1. hydroxylated α-cristobalite SiO2(101) (single silanols, 4.9 OH/nm²), band of the Si-O stretch of OH bonded to Si (mixed with the motion of the slab's own bonds; bend of OH bonded to Si; the higher in wavenumber of 2 such; 6 modes per cell) at the reacting site after the step O-H* + MoOCl4 → O-MoOCl3* + HCl, 1.6 nm² cell: PBEsol (remark: not checked against measurements; the product may have lower forms; rough, from few k-points) IR band intensity per simulation cell (sum over both field directions parallel to the surface) 530 km/mol